compound; symmetry; method; result
FrAmNb2O7; Pmc21; DFT-r2SCAN; "electrons per atom (filled shells, O 2p) 4.8; band centre from the valence band top (filled shells, O 2p) -3.92 eV"
BaAu4; I4/mmm; DFT-r2SCAN; resistivity times mean free path along worst axis 76.0 ×10⁻¹⁶ Ω m²
Os8Y3B6; Fmmm; DFT-r2SCAN; "nearest neighbours (Os–B) 2.13 Å; nearest neighbours (Y–B) 2.95 Å"
K2Sb2Te3S; P1; r²SCAN+rVV10; energy of formation -0.64 eV/atom